Computed values

| Formula | Space group | Case | Functional | Remark | Result |
|---|---|---|---|---|---|
| WCoB | Pnma | r2SCAN-relaxed structure, b < a < c | r²SCAN + Boltzmann transport with a constant relaxation time | this method missed its lab check on Hall coefficients for a constant mean free path | initial slope dρ_H/dB of the ordinary Hall resistivity for B ∥ a at 295 K (negative if electron-like) 6.55 ×10⁻¹⁰ m³/C; ordinary Hall coefficient for B ∥ b and ωcτ ≪ 1 at 295 K (RH < 0 for electrons) 9.09 ×10⁻¹⁰ m³/C; low-field ordinary Hall coefficient RH at 295 K for B ∥ c -15.7 ×10⁻¹⁰ m³/C; direction-averaged ordinary low-field Hall coefficient RH at 295 K (negative for electrons) -0.011 ×10⁻¹⁰ m³/C |
| Co(0001) (FM state) with Si on one Co site 4.0 Å deep | - | - | r²SCAN+rVV10 on rescaled rev-vdW-DF2 geometries | the same calculation in rev-vdW-DF2 missed its lab check on pure metals | substitution energy ΔE_sub (Si source: solid Si, Co sink: bulk ferromagnetic Co) -0.78 eV |
| In_3/m-HfO2(-111) (clean surface) | - | lowest-energy isomer identified, without surface reaction | r²SCAN+rVV10 | this method missed its lab check | energy per atom to break the cluster up completely into isolated adatoms on the surface 0.41 eV; single-atom removal energy, referenced to an isolated adatom on the surface 0.78 eV; cluster binding energy per atom with respect to atoms in vacuum (> 0 if bound) 1.95 eV |
| clean Ru(0001) versus OH/NH-terminated β-Si3N4(0001) (6.0 and 6.0 nm⁻², respectively) | - | initial uptake of tricarbonyl(trimethylenemethane)ruthenium after the inhibitor bis(dimethylamino)dimethylsilane (100 Pa; a layer with a one-molecule gap in each cell wherever it stays), precursor gas at 10 Pa | transition-state theory on r²SCAN+rVV10 (no better than guessing on published processes) | this method missed its lab check on sticking probabilities; first steps on ideal surfaces, not a film's selectivity; the slab has a lower form; this approach missed its lab check on selectivity; uptake on Ru(0001) may be too high | log₁₀ of the uptake-rate ratio of Ru(0001) to hydroxylated Si3N4 at 150 °C 14.5 |
| C54 TiSi2(001) with 15.9 O atoms per nm², deposited at random and annealed | - | mean of 2 samples, 157 Å² surface cell, with a the shortest axis and c the longest | PBEsol + Boltzmann transport | the same calculation in r2SCAN missed its lab check on pure metals; the bare face reconstructs in this cell | 1 − p, with p the Fuchs specularity parameter (0 for specular reflection) 0.713; resistivity size-effect coefficient per surface, Δρ × t, thick-film limit, average over current directions 11.75 μΩ cm nm; thickness-normalised excess resistivity Δρ·d for one surface of a thick film, current in the [100] direction 13.30 μΩ cm nm; thickness-normalised excess resistivity Δρ·d for one surface of a thick film, current in the [010] direction 10.20 μΩ cm nm |
| amorphous ternary oxide containing indium and gallium in a mole ratio of 3 to 1 | - | In atom (bonded to 6 O; 3.88 Å from the defect) at an O vacancy (charge +2; the missing O was bonded to 4 In and 1 Ga; nearest metals Ga at 2.2 Å, In at 2.2 Å, In at 2.4 Å, In at 2.5 Å and In at 2.6 Å) | r2SCAN | not checked against measurements; a learned potential made the glass; includes a lasting rearrangement of the glass; without the cell's charged background, about 0.2 eV higher per unit of positive charge; with the core hole its sign may differ | In 1s binding energy shift without final-state effects, relative to the In average in the defect-free film -0.03 eV; initial-state chemical shift of the In 1s XPS binding energy from the same atom's defect-free value 0.18 eV |
| gas-phase dissociative electron attachment e⁻ + TaMe5 → TaMe4 + CH3⁻ | - | - | ωB97M-V//ωB97X-D3(BJ) | not checked against measurements; a structure keeps a stray imaginary mode | thermochemical threshold at 0 K 2.30 eV |
| fifth transition state in the aqueous cleavage of the Si-N bond of Si(NH2)2F-N(SiH3)2 (a cluster model of silicon nitride) by acid hydrolysis with H3O⁺ | - | 3 further explicit waters, etchant at 1 mol/L, associative path; at this point: 3 H transfers | B3LYP-D4/C-PCM | - | d(Si–N) for the bond to the leaving group 1.889 Å; unsigned wavenumber of the imaginary mode 392 1/cm |
| surface reaction AlH3(N(CH3)3)(ads) → AlH3(ads) + N(CH3)3(ads) on Cu(111) | - | - | harmonic transition-state theory on rev-vdW-DF2 | this method missed its lab check on barriers; it probably has a faster way to split | log10 kf(200 °C) in s⁻¹ 6.1; log10 kf(300 °C) in s⁻¹ 7.4; log10 kf(400 °C) in s⁻¹ 8.3; log10 kb (s⁻¹ per site, unit coverages) at 300 °C 10.1; log10 of the reaction probability per gas-surface collision at 300 °C 0.0 |
| Ru (0001), bare | - | inhibitor layer of thiophene (bound by thiophene → C4H4S*), slab cell with a surface area of 1.57 nm² | r²SCAN+rVV10 | this method missed its lab check on layers' densities and losses; a denser layer of further products may form | differential adsorption reaction energy per molecule, 1.9 → 2.5 molecules/nm² (negative = exothermic) -2.70 eV |
| MgZnO2 | Pmc2_1 | Sc-on-Mg substitution, ordered alloy, at the chemical-potential limit that minimizes the defect formation energy, μ_Sc = -4.73 eV and μ_Mg = -2.66 eV referenced to the elements | r²SCAN with HSE06 band edges + a hydrogenic model with r²SCAN's band mass | the host itself is unstable; the chemical potentials are unsure; not checked against measurements | ΔEf(q = 0) with the Fermi energy at the VBM 1.14 eV |
| aqueous etch step in which H2O, aided by the F⁻ ion, breaks the Si-O bond of the SiO2 model cluster Si(OH)2F-OSiH3 | - | 3 additional explicit H₂O, etchant at 1 mol L⁻¹, associative reaction path | ωB97M-V/C-PCM//B3LYP-D4 | this method missed its lab check | free energy of the pre-reaction complex with respect to the isolated reactants at 25 °C -3.0 kJ mol⁻¹; free energy of the Si–O bond-forming transition state TS1 relative to the isolated reactants at 25 °C 27.0 kJ mol⁻¹; ΔG of the first intermediate (adduct) vs. separated reactants at 25 °C 27.9 kJ mol⁻¹; second-intermediate free energy referenced to the free reactants (adduct, 25 °C) 26.5 kJ mol⁻¹; Gibbs free energy of TS3 (Si-O bond cleavage and H transfer) relative to the separated reactants at 25 °C 37.0 kJ mol⁻¹; product-complex free energy at 25 °C, referenced to the free reactants 10.2 kJ mol⁻¹ |